Calculated properties

orthorhombic Ag₂SnGeTe₄ (Fmm2) by r2SCAN+rVV10 → V/N 31.7 Å3/atom